Computed values

a-InGaO (In:Ga = 1:1), O atom (bonded to 1 In and 2 Ga at 1.88 to 2.15 Å), quenched, defect-free, sample ID 6 by LAK on r2SCAN geometries (remark: such values missed their lab check; a learned potential made the glass) → ¹⁷O NMR quadrupolar coupling parameter C_Q 5.35 MHz
amorphous phase of In-Ga-Zn-O with 3:1:2 cation stoichiometry, O atom (bonded to 3 In and 1 Zn; 3.84 Å from the defect) at an O vacancy with one H 3.6 Å away (charge -1; as H on metal; the missing O was bonded to 3 In and 1 Ga; the metals nearest to the vacant site are Zn at 1.5 Å, Ga at 1.6 Å, In at 2.5 Å, Zn at 2.8 Å and Zn at 3.5 Å) by LAK on r2SCAN geometries (remark: such values missed their lab check; a learned potential made the glass; it may ionize in a larger cell; metals trap two of the electrons, and in HSE06 such forms are almost never as stable as charge +1) → ¹⁷O NMR quadrupolar coupling parameter C_Q 2.10 MHz
amorphous phase of In-Ga-Zn-O with 2:1:2 cation stoichiometry, O atom (bonded to 2 In and 1 Ga; 3.90 Å from the defect) at interstitial H (charge -1; as a hydroxyl; nearest metals Zn at 2.4 Å, In at 2.5 Å, Zn at 2.7 Å, In at 2.9 Å and In at 3.0 Å) by DFT (r2SCAN) (remark: such values missed their lab check; a learned potential made the glass; it may ionize in a larger cell; metals trap two of the electrons, and in HSE06 such forms are almost never as stable as charge +1) → ¹⁷O NMR quadrupolar coupling parameter C_Q 5.29 MHz, η (EFG) 0.10
a-InZnO (In:Zn = 5:1), O atom (bonded to 3 In and 1 Zn; 3.13 Å from the defect) at an O vacancy holding two H (charge +2; as one H on metal and a hydroxyl; the missing O was bonded to 3 In; nearest metals In at 1.9 Å, In at 2.2 Å, In at 2.7 Å, In at 3.1 Å and In at 3.3 Å) by DFT (r2SCAN) (remark: such values missed their lab check; a learned potential made the glass) → ¹⁷O NMR quadrupolar coupling parameter C_Q -2.78 MHz, η (EFG) 0.69
amorphous phase of In-Ga-Zn-O with 3:2:1 cation stoichiometry, O atom (bonded to 2 In, 1 Ga and 1 Zn; 3.07 Å from the defect) at an O vacancy (charge 0; the missing O was bonded to 1 In, 1 Ga and 1 Zn; nearest metals Zn at 2.1 Å, In at 2.3 Å, Ga at 2.5 Å, Ga at 2.6 Å and Zn at 3.2 Å) by HSE06 on r2SCAN geometries (remark: such values missed their lab check; a learned potential made the glass) → ¹⁷O NMR quadrupolar coupling parameter C_Q -2.88 MHz
a-GaZnO (Ga:Zn = 5:1), O atom (bonded to 2 Ga and 1 Zn at 1.88 to 2.00 Å), quenched, defect-free, sample ID 8 by r2SCAN with semicore states (remark: such values missed their lab check; a learned potential made the glass) → ¹⁷O NMR quadrupolar coupling parameter C_Q 5.39 MHz
amorphous In-Zn oxide (In:Zn = 2:1), O atom (bonded to 4 In at 2.11 to 2.28 Å) (the higher in coupling of 2 such), defect-free, quenched sample 4 by LAK on r2SCAN geometries (remark: such values missed their lab check; a learned potential made the glass) → ¹⁷O NMR quadrupolar coupling parameter C_Q 1.81 MHz
amorphous phase of In-Ga-Zn-O with 1:4:1 cation stoichiometry, O atom (bonded to 3 Ga; 3.29 Å from the defect) at an O vacancy holding two H (charge +2; as one H on metal and a hydroxyl; the missing O was bonded to 2 Ga and 1 Zn; nearest metals Ga at 1.9 Å, Ga at 2.2 Å, Zn at 2.6 Å, Ga at 3.0 Å and Ga at 3.6 Å) by DFT (r2SCAN) (remark: such values missed their lab check; a learned potential made the glass) → ¹⁷O NMR quadrupolar coupling parameter C_Q 6.14 MHz, η (EFG) 0.30
amorphous phase of In-Ga-Zn-O with 1:1:2 cation stoichiometry, O atom (bonded to 2 In and 2 Zn; 3.23 Å from the defect) at an O vacancy (charge +2; the missing O was bonded to 2 In, 1 Ga and 1 Zn; nearest metals In at 2.3 Å, Zn at 2.5 Å, Ga at 2.8 Å, In at 2.8 Å and Ga at 3.0 Å) by HSE06 on r2SCAN geometries (remark: such values missed their lab check; a learned potential made the glass) → ¹⁷O NMR quadrupolar coupling parameter C_Q 1.74 MHz
amorphous phase of In-Ga-Zn-O with 2:1:3 cation stoichiometry, O atom (bonded to 2 In, 1 Ga and 1 Zn; 2.64 Å from the defect) at interstitial H (charge -1; as H on metal; nearest metals In at 1.8 Å, Ga at 1.9 Å, Zn at 2.5 Å, Zn at 3.2 Å and In at 3.3 Å) by HSE06 on r2SCAN geometries (remark: such values missed their lab check; a learned potential made the glass; usually not the lowest form at this charge; includes a lasting rearrangement of the glass) → ¹⁷O NMR quadrupolar coupling parameter C_Q 3.28 MHz
amorphous phase of In-Ga-Zn-O with 1:3:6 cation stoichiometry, O atom (bonded to 1 Ga and 3 Zn at 1.97 to 2.05 Å), quenched, defect-free, sample ID 7 by LAK on r2SCAN geometries (remark: such values missed their lab check; a learned potential made the glass) → ¹⁷O NMR quadrupolar coupling parameter C_Q -2.04 MHz
a-GaZnO (Ga:Zn = 2:1), O atom (bonded to 2 Ga and 1 Zn; 3.63 Å from the defect) at an O vacancy holding one H (charge -1; as H on metal; the missing O was bonded to 2 Ga and 1 Zn; nearest metals Ga at 1.8 Å, Ga at 1.9 Å, Ga at 3.1 Å, Ga at 3.1 Å and Zn at 3.3 Å) by DFT (r2SCAN) (remark: such values missed their lab check; a learned potential made the glass; metals trap two of the electrons) → ¹⁷O NMR quadrupolar coupling parameter C_Q 5.08 MHz, η (EFG) 0.38
amorphous phase of In-Ga-Zn-O with 3:1:1 cation stoichiometry, O atom (neighbours Zn at 1.84 Å (which has 3 O), Zn at 1.89 Å (4 O), In at 2.07 Å (5 O); 2.65 Å from the defect) at an O vacancy (charge 0; the missing O was bonded to 3 In and 1 Zn; nearest metals In at 1.8 Å, In at 2.1 Å, Zn at 2.4 Å, In at 2.4 Å and Ga at 2.9 Å) by HSE06 on r2SCAN geometries (remark: such values missed their lab check; a learned potential made the glass) → ¹⁷O NMR quadrupolar coupling parameter C_Q 5.35 MHz, η (EFG) 0.11
amorphous InGaZnO4 (cooled at 3 K/ps), O atom (bonded to 1 In, 1 Ga and 1 Zn; 3.81 Å from the defect) at an O vacancy holding one H (charge -1; as H on metal; the missing O was bonded to 2 In and 1 Zn; nearest metals In at 1.8 Å, In at 1.9 Å, Zn at 2.2 Å, Ga at 3.3 Å and Zn at 3.5 Å) by DFT (r2SCAN) (remark: such values missed their lab check; a learned potential made the glass; it may ionize in a larger cell; metals trap two of the electrons, and in HSE06 such forms are almost never as stable as charge +1) → ¹⁷O NMR quadrupolar coupling parameter C_Q 5.42 MHz, η (EFG) 0.40
a-GaZnO (Ga:Zn = 1:1), O atom (bonded to 1 Ga and 2 Zn at 1.83 to 1.95 Å), quenched, defect-free, sample ID 3 by LAK on r2SCAN geometries (remark: such values missed their lab check; a learned potential made the glass) → ¹⁷O NMR quadrupolar coupling parameter C_Q 5.37 MHz
amorphous phase of In-Ga-Zn-O with 4:1:1 cation stoichiometry, O atom (bonded to 2 In and 1 Ga; 3.97 Å from the defect) at an O vacancy (charge +2; the missing O was bonded to 2 In and 1 Ga; nearest metals In at 2.0 Å, Ga at 2.1 Å, In at 2.7 Å, Zn at 3.1 Å and Ga at 3.1 Å) by LAK on r2SCAN geometries (remark: such values missed their lab check; a learned potential made the glass) → ¹⁷O NMR quadrupolar coupling parameter C_Q 4.32 MHz
amorphous phase of In-Ga-Zn-O with 1:3:2 cation stoichiometry, O atom (bonded to 1 Ga and 3 Zn; 3.55 Å from the defect) at interstitial H (charge +1; as a hydroxyl; nearest metals Zn at 2.3 Å, Ga at 2.3 Å, Zn at 2.8 Å, Ga at 2.9 Å and Ga at 3.0 Å) by DFT (r2SCAN) (remark: such values missed their lab check; a learned potential made the glass; includes a lasting rearrangement of the glass) → ¹⁷O NMR quadrupolar coupling parameter C_Q 2.74 MHz, η (EFG) 0.78
a-InGaO (In:Ga = 1:5), O atom (bonded to 1 In and 2 Ga at 1.83 to 2.12 Å) (the higher in coupling of 2 such), quenched, defect-free, sample ID 7 by r2SCAN with semicore states (remark: such values missed their lab check; a learned potential made the glass) → ¹⁷O NMR quadrupolar coupling parameter C_Q 5.39 MHz
a-InGaO (In:Ga = 1:2), O atom (bonded to 2 In and 2 Ga at 1.91 to 2.39 Å), quenched, defect-free, sample ID 3 by r2SCAN with semicore states (remark: such values missed their lab check; a learned potential made the glass) → ¹⁷O NMR quadrupolar coupling parameter C_Q 2.81 MHz
a-InZnO (In:Zn = 1:2), O atom (bonded to 2 In and 2 Zn; 3.35 Å from the defect) at an O vacancy holding one H (charge -1; as H on metal; the missing O was bonded to 4 Zn; nearest metals Zn at 1.8 Å, Zn at 1.8 Å, Zn at 2.0 Å, Zn at 2.1 Å and Zn at 2.9 Å) by HSE06 on r2SCAN geometries (remark: such values missed their lab check; a learned potential made the glass; it may ionize in a larger cell; metals trap two of the electrons, and in HSE06 such forms are almost never as stable as charge +1; the sign means little, as η is near 1) → ¹⁷O NMR quadrupolar coupling parameter C_Q -2.15 MHz
a-InZnO (In:Zn = 1:3), O atom (bonded to 4 Zn at 1.89 to 2.08 Å), quenched, defect-free, sample ID 5 by LAK on r2SCAN geometries (remark: such values missed their lab check; a learned potential made the glass) → ¹⁷O NMR quadrupolar coupling parameter C_Q 2.30 MHz
amorphous In-Ga-Zn oxide (In:Ga:Zn = 5:1:6), O atom (bonded to 3 In and 1 Zn; 2.89 Å from the defect) at interstitial H (charge +1; as a hydroxyl; nearest metals In at 2.6 Å, Zn at 2.7 Å, In at 2.8 Å, In at 2.8 Å and Ga at 2.9 Å) by LAK on r2SCAN geometries (remark: such values missed their lab check; a learned potential made the glass) → ¹⁷O NMR quadrupolar coupling parameter C_Q 1.53 MHz
a-GaZnO (Ga:Zn = 1:5), O atom (bonded to 4 Zn at 1.95 to 2.02 Å) (the higher in coupling of 2 such), quenched, defect-free, sample ID 3 by LAK on r2SCAN geometries (remark: such values missed their lab check; a learned potential made the glass) → ¹⁷O NMR quadrupolar coupling parameter C_Q 2.15 MHz
amorphous phase of In-Ga-Zn-O with 10:1:1 cation stoichiometry, O atom (bonded to 3 In; 3.33 Å from the defect) at interstitial H (charge -1; as a hydroxyl; nearest metals In at 2.4 Å, In at 2.7 Å, In at 2.8 Å, Ga at 2.9 Å and In at 3.4 Å) by LAK on r2SCAN geometries (remark: such values missed their lab check; a learned potential made the glass; the structure isn't a minimum in HSE06; it may ionize in a larger cell; metals trap two of the electrons, and in HSE06 such forms are almost never as stable as charge +1; includes a lasting rearrangement of the glass) → ¹⁷O NMR quadrupolar coupling parameter C_Q 4.90 MHz
amorphous phase of In-Ga-Zn-O with 2:3:1 cation stoichiometry, O atom (bonded to 2 In and 1 Ga; 3.01 Å from the defect) at interstitial H (charge -1; as a hydroxyl; nearest metals Ga at 2.5 Å, In at 2.7 Å, Ga at 2.9 Å, In at 2.9 Å and Ga at 3.1 Å) by LAK on r2SCAN geometries (remark: such values missed their lab check; a learned potential made the glass; metals trap two of the electrons, and in HSE06 such forms are almost never as stable as charge +1; the sign means little, as η is near 1) → ¹⁷O NMR quadrupolar coupling parameter C_Q -4.02 MHz
a-InZnO (In:Zn = 1:1), O atom (bonded to 3 In and 1 Zn; 2.62 Å from the defect) at interstitial H (charge -1; as H on metal; nearest metals Zn at 1.6 Å, In at 1.9 Å, Zn at 2.2 Å, In at 3.2 Å and In at 3.2 Å) by HSE06 on r2SCAN geometries (remark: such values missed their lab check; a learned potential made the glass; usually not the lowest form at this charge) → ¹⁷O NMR quadrupolar coupling parameter C_Q 2.67 MHz
amorphous In2O3, O atom (neighbours In at 2.05 Å (which has 4 O), In at 2.14 Å (4 O), In at 2.24 Å (6 O), In at 2.51 Å (6 O); 1.92 Å from the defect) at an O vacancy with one H 3.8 Å away (charge -1; as H on metal; the missing O was bonded to 3 In; the metals nearest to the vacant site are In at 1.8 Å, In at 1.9 Å, In at 2.2 Å, In at 3.5 Å and In at 3.5 Å) by HSE06 on r2SCAN geometries (remark: such values missed their lab check; a learned potential made the glass; it may ionize in a larger cell; metals trap two of the electrons, and in HSE06 such forms are almost never as stable as charge +1) → ¹⁷O NMR quadrupolar coupling parameter C_Q 4.01 MHz, η (EFG) 0.39
amorphous phase of In-Ga-Zn-O with 1:2:1 cation stoichiometry, O atom (bonded to 2 Ga and 1 Zn; 3.83 Å from the defect) at interstitial H (charge +1; as a hydroxyl; nearest metals Ga at 2.5 Å, In at 2.7 Å, In at 3.0 Å, Zn at 3.0 Å and Ga at 3.1 Å) by DFT (r2SCAN) (remark: such values missed their lab check; a learned potential made the glass) → ¹⁷O NMR quadrupolar coupling parameter C_Q 5.75 MHz, η (EFG) 0.15
amorphous In-Ga oxide (In:Ga = 2:1), O atom (bonded to 2 In and 1 Ga; 2.98 Å from the defect) at interstitial H (charge -1; as H on metal; nearest metals In at 1.9 Å, In at 1.9 Å, Ga at 2.3 Å, In at 3.2 Å and Ga at 3.3 Å) by LAK on r2SCAN geometries (remark: such values missed their lab check; a learned potential made the glass; usually not the lowest form at this charge) → ¹⁷O NMR quadrupolar coupling parameter C_Q 4.48 MHz